Calculated properties

Nb3K2CsO9 [No. 99]; r²SCAN; mass density 4.61 g/cm3; atomization energy per atom 5.87 eV/atom
W(AsO3)(AsO4) [P-3]; r2SCAN+U; mass density 5.04 g/cm3
ZrMg4N4 [No. 13]; r²SCAN; mass density 3.46 g/cm3; energy relative to competing phases 279 meV atom⁻¹; atomization energy per atom 4.47 eV/atom
Hf12O23 [No. 8]; r²SCAN; mass density 8.30 g/cm3; energy relative to competing phases 71 meV atom⁻¹; atomization energy per atom 7.73 eV/atom
NbAsO4 [No. 62]; r2SCAN+D4; mass density 4.69 g/cm3; energy relative to competing phases 16 meV atom⁻¹
Cd3C2O6 [No. 167]; r²SCAN; mass density 4.73 g/cm3; energy relative to competing phases 183 meV atom⁻¹; atomization energy per atom 4.41 eV/atom
Hg8Mg2SeS9 [No. 115]; r2SCAN+rVV10; mass density 6.64 g/cm3; energy relative to competing phases 49 meV atom⁻¹; atomization energy per atom 2.48 eV/atom
TaRu2O6 [No. 136]; r²SCAN; mass density 8.03 g/cm3; energy relative to competing phases 43 meV atom⁻¹; atomization energy per atom 6.03 eV/atom; Fermi-level density of states 0.18 per eV per atom